Simulation summary

Calculations on a Ga atom (bonded to 4 O; 3.59 Å from the defect) at interstitial H (charge -1; as H on metal; nearest metals Ga at 1.6 Å, Ga at 3.3 Å, Zn at 3.5 Å, Zn at 3.5 Å and Ga at 3.6 Å) in amorphous InGaZnO4 of low density (4.75 g/cm³) with LAK on r2SCAN geometries (remark: such values missed their lab check; a learned potential made the glass; usually not the lowest form at this charge; includes a lasting rearrangement of the glass) yield a NQCC C_Q for Ga-71 of -17.5 MHz.
Calculations on Ge-doped rutile TiO2 (1 Ge replacing Ti in 8 formula units) ((110) film clamped to the lattice of RuO2, space group Cm, the ideal rutile cell's axes a ≤ b) with LDA (remark: the same calculation in r2SCAN+rVV10 missed its lab check; for one orientation of the dopants; the cell is polar, so this may be a frozen ferroelectric's response; r2SCAN+rVV10 missed a lab check of how strain shifts anatase's soft mode; undoped rutile TiO2 comes out much too soft) yield a soft-mode wavenumber along a of 36 cm^-1, a soft TO mode frequency for E ∥ b of 36 cm^-1, a frequency of the c-polarised soft phonon of 78 cm^-1, a soft-mode share of the a-axis lattice permittivity of 0.15, a fraction of the b-axis ionic permittivity due to the soft mode of 0.15 and a soft-mode fraction of the ionic dielectric constant along c of 0.55.
With harmonic transition-state theory on RPBE//rev-vdW-DF2, we obtain for the reaction Ta(NH)I4* → Ta(NH)I3* + I* on N-terminated ε-TaN(10-11) (remark: a reactant or product has no intact minimum) a base-10 logarithm of the forward reaction rate constant in s⁻¹ at 200 °C of 12.0, a base-10 logarithm of the forward reaction rate constant in s⁻¹ at 300 °C of 12.1 and a base-10 logarithm of the forward reaction rate constant in s⁻¹ at 400 °C of 12.1.
With RPBE, we obtain for tungsten impurity at the Σ5 (210)[001] symmetric tilt boundary in fcc rhodium (1.24 solute atoms per nm²) (remark: the same calculation in r2SCAN missed its lab check) a segregation energy at the most stable site, relative to the most stable site in bulk Rh (negative = bound) of -0.06 eV.